{"compound": "rhombohedral W4Mo3", "space_group": "R-3m, rhombohedral", "method": "PBEsol", "second-order elastic constant C33 [GPa]": 486.2, "second-order elastic constant C44 [GPa]": 157.6, "Poisson's ratio νH in the Hill approximation": 0.293, "isotropic aggregate VP [km s⁻¹]": 5.663, "S-wave velocity of the polycrystalline material [km s⁻¹]": 3.063, "Debye temperature from elastic constants [K]": 407.9}